DFT results

formula	case	theory	remark	result
bare θ-TaN(0001), ending in Ta	surface Ta atom (bonded to 3 N, and to C of the adsorbate; level with the adsorbate-free surface's top heavy atom) beside reacted HCOOH (split into CH2O (on Ta) and O (on Ta)), surface concentration Γ = 1.12 nm⁻²	PBEsol ΔSCF on r2SCAN+rVV10 geometries	its lab check passed, but had no case like this; the surface is metastable, as it has a lower form; other products may be lower	core-level Ta 4f7/2 binding-energy shift (relative to the substrate's own line) -0.89 eV
dried amorphous SiO2, with strained, exposed Si and 1.4 free OH per nm²	Ta atom (bonded to 5 N, and to O of the surface) of intact adsorbed Ta(NMe2)5, coverage 0.69 per nm²	HSE06 ΔSCF on r2SCAN+rVV10 geometries	not checked against measurements; one small patch, and a learned potential made the glass; the surface is metastable, as it has a lower form; at best metastable, as a reacted form is lower; less sure for a transition metal in a compound	core-level Ta 4f7/2 binding-energy shift (relative to Ta bonded to 5 N in gaseous Ta(NMe2)5) 2.03 eV
bare GaAs(110)	Ta atom (bonded to 5 Cl, and to As of the surface) of intact adsorbed TaCl5, coverage 0.74 per nm²	HSE06 ΔSCF on r2SCAN+rVV10 geometries	not checked against measurements; less sure, as electrons probably drifted into a level that the hole pulls down; less sure for a transition metal in a compound	core-level Ta 4f7/2 binding-energy shift (relative to Ta bonded to 5 Cl in gaseous TaCl5) -2.60 eV